DFT results

Task: estimate the optB88-vdW result for rutile ZnF2 in P42/mnm (-0.8% uniaxial strain along [100]).
Answer: electron effective mass 0.43 m_0

Task: estimate the DFT-PBE result for Ga₆As₂PSb₃ in P31m, no. 157 (using the Al₆As₂PSb₃ cell parameters).
Answer: wavenumber of the lowest-lying optical phonon at the Brillouin zone centre (negative if imaginary) 47.00 1/cm

Q: What does PBE+D3(BJ) give for In₂SeS in R3m, no. 160?
A: The mean atomic volume is 27.5 Å³ per atom.

Task: estimate the rSCAN result for Al₂CuNi in P6̄m2, no. 187 (using the AgCuAl₂ cell parameters).
Answer: calculated energy gap 0.00 eV

Q: What does PET-MAD-S 1.6 (machine-learned potential) give for ZnAu₅Pt₆ in P6̄m2, no. 187?
A: The formation energy per atom is -0.04 eV/atom.

Q: What does CHGNet 0.3.0 (machine-learned potential) give for SiC in P6₃/mmc, no. 194 (+2% uniaxial deformation along [112̄0], cell otherwise fixed)?
A: The wavenumber of the lowest-lying optical phonon at the Brillouin zone centre (negative if imaginary) is 200.2 1/cm.

Q: What does PET-OMat-S (machine-learned potential) give for BiSnCuAu in P3m1, no. 156?
A: The mean atomic volume is 22.9 Å³ per atom.

Q: What does DFT-PBEsol give for GeSi2C3 in I-4m2?
A: The Hill shear modulus is 173.5 GPa, the Hill-averaged Young's modulus is 407.8 GPa, the c11 is 475.5 GPa, the c12 is 24.52 GPa and the c13 is 130.5 GPa.